Formula & Theory & Shortest Rh-F distance (centre to ligand) [Å] & Longest Rh-F distance (centre to ligand) [Å] & Intrinsic atomic orbital charge on the central Rh [e] & Bader charge on the central Rh [e] \\
\hline
gaseous RhF5 & PBE0-D3(BJ) & 1.793 & 1.846 & 2.06 & 2.27 \\